First-principles data

Crystal & Symmetry & Case & Theory & Result \\
\hline
Li3YIn4 & Fmm2 & spin-orbit: if heavy & r²SCAN with the coupling to phonons & Sommerfeld coefficient γ (r2SCAN, SOC-corrected where applicable) 11.54 mJ/(mol K²) \\
YMg2In3 & Cmmm & - & r²SCAN with the coupling to phonons & Sommerfeld coefficient γ (r2SCAN, SOC-corrected where applicable) 6.96 mJ/(mol K²) \\
Hf2Ge & I4/mcm & - & Eliashberg theory (on r²SCAN's linear response, with PBEsol's spin-orbit correction) & Sommerfeld coefficient γ (r2SCAN, SOC-corrected where applicable) 4.03 mJ/(mol K²); anisotropic Eliashberg Tc with the r2SCAN functional (incl. SOC correction, if any) 0.0 K; electron-phonon coupling constant 0.32; Tc (isotropic Migdal–Eliashberg) 0.0 K; r2SCAN λ⟨ω²⟩ with spin-orbit correction where applied 80 meV²; logarithmic average phonon frequency ω_log in r2SCAN, including any spin-orbit correction 14.3 meV \\
Ba3SbO & Pm-3m & - & Eliashberg theory (on r²SCAN's linear response, with PBEsol's spin-orbit correction) & Sommerfeld coefficient γ (r2SCAN, SOC-corrected where applicable) 9.18 mJ/(mol K²); anisotropic Eliashberg Tc with the r2SCAN functional (incl. SOC correction, if any) 0.3 K; electron-phonon coupling constant 0.42; Tc (isotropic Migdal–Eliashberg) 0.3 K; clean-limit λL (r2SCAN, SOC-corrected where applicable) 69 nm; intrinsic coherence length ξ0 (r²SCAN, SOC-corrected where applicable) 1852 nm \\
HoCd2 & P6/mmm & - & r²SCAN with the coupling to phonons & Sommerfeld coefficient γ (r2SCAN, SOC-corrected where applicable) 7.40 mJ/(mol K²) \\
rock-salt ScBi & Fm-3m & - & Eliashberg theory (on r²SCAN's linear response, with PBEsol's spin-orbit correction) & Sommerfeld coefficient γ (r2SCAN, SOC-corrected where applicable) 0.92 mJ/(mol K²); anisotropic Eliashberg Tc with the r2SCAN functional (incl. SOC correction, if any) 0.0 K; electron-phonon coupling constant 0.11; Tc (iso. Eliashberg, r2SCAN, incl. any SOC correction) 0.0 K; r2SCAN λ⟨ω²⟩ with spin-orbit correction where applied 38 meV²; Allen–Dynes logarithmic average frequency 14.6 meV \\